a free-standing (001) film of 6 cation layers cut from tetragonal (P42/nmc) HfO2, indexed on a 3.6 × 3.6 × 5.2 Å cell, in-plane lattice relaxed, with areas as cut, bare by PBEsol on r2SCAN+rVV10 geometries (remark: not checked against measurements) -> energy of the parent bulk crystal relative to the bulk monoclinic (P21/c) phase 134.8 meV per cation
vacuum-separated ZrO2 (101) slab containing 8 cation planes and constructed from the tetragonal structure (space group P42/nmc), indices based on a 3.6 × 3.6 × 5.2 Å unit cell, F substituted for 4 O per 45 Å² on each face, 2 F per O removed by LDA on r2SCAN+rVV10 geometries (remark: not checked against measurements) -> energy of the parent bulk crystal relative to the bulk monoclinic (P21/c) phase 54.7 meV per cation
freestanding Hf0.5Zr0.5O2 membrane with (001) faces and 6 cation layers, derived from the polar oIII polymorph (Pca2_1), after uptake of 2 H2O on each of the two surfaces of a 26 Å² cell, polar axis [001], Hf and Zr occupying alternate planes, face polarity assigned from the original cut by HSE06 on r2SCAN+rVV10 geometries (remark: not checked against measurements) -> energy of the parent bulk crystal relative to the bulk monoclinic (P21/c) phase 67.1 meV per cation